- ordered Cd₀.₄Zn₀.₆S₀.₈Se₀.₂ (space group R3m): DFT (PBEsol) (remark: doubtful) mean high-frequency relative permittivity 6.481, isotropic average of the lattice thermal conductivity tensor at 300 K 6.910 W/m-K, κ_lat ⊥ c at 300 K 7.805 W/m-K, c-axis component of the lattice thermal conductivity tensor at 300 K 5.120 W/m-K, average κ_L at 300 K (isotopically pure) 7.096 W/m-K, long-wavelength refractive index n_∞ averaged over polarisation directions 2.546
- KGaGeBrCl₅ (space group P1): DFT (PBEsol) static relative permittivity 13.8
- Zr₃Ir₂CuAl₃ (space group P-62m): DFT (PBEsol) volume per atom 16.8 Å^3/atom
- Nb₂Cr₃Mo (space group R-3m), -0.5% equibiaxial strain in (0001): r2SCAN meta-GGA (remark: without LO-TO splitting) highest optical phonon frequency at Γ 396 cm⁻¹
- InAl₅Sb₆ (space group P3m1): r2SCAN meta-GGA (remark: doubtful) c-axis component of the lattice thermal conductivity tensor at 300 K 11.87 W/m-K
- ordered AlP₀.₅As₀.₂₅Sb₀.₂₅ (space group Pmm2): r2SCAN meta-GGA m_e* 0.28 m_0
- Ti2Ni2GeSi (space group R3m), on the lattice of Ti2Pt2GeSi: HSE06 hybrid DFT (remark: without LO-TO splitting) highest optical phonon frequency at Γ 280 cm⁻¹
- MoAu₂Cu (space group P4mm): SevenNet-l3i5 (machine-learned potential) formation energy from the elements 0.19 eV atom⁻¹
- Hf₄ZnCu (space group P4/mmm): DFT (PBEsol) (remark: without LO-TO splitting) highest optical phonon frequency at Γ 173 cm⁻¹
- ordered SnS₀.₄Se₀.₄Te₀.₂ (space group R3m), +2.4% equibiaxial strain in (10-10): HSE03 volume per atom 28.3 Å^3/atom
- ordered Cs₁.₅Rb₀.₅AuP (space group Pm): r2SCAN meta-GGA theoretical minimum direct band gap 1.077 eV
- full-Heusler ScPd₂Sn, +1% uniaxial deformation along [001]: HSE03 N(E) within ~0.2 eV of E_F 0.382 states/eV per atom, ⟨v_F⟩ 6.251 10⁵ m/s
- MgCd₂S₂Se (space group I-4m2), +1.6% equibiaxial strain in (001): r2SCAN meta-GGA (001) out-of-plane strain -2.503 %
- SrZn₂Cl₅F (space group Cm): AM05 m_e* 0.65 m_0
- KIrSe₂ (space group P-3m1): DFT (PBEsol) C13 34.01 GPa, C33 84.62 GPa, C44 27.57 GPa, VRH Poisson's ratio 0.269, polycrystalline longitudinal sound velocity 3.912 km s⁻¹, polycrystalline transverse sound velocity 2.199 km s⁻¹
- Cs₅CuO₂Te (space group P4/mmm), at a pressure of 1 GPa: r2SCAN+D3(BJ)-ATM lowest ω_opt(Γ) (< 0 if imaginary) 34.10 cm⁻¹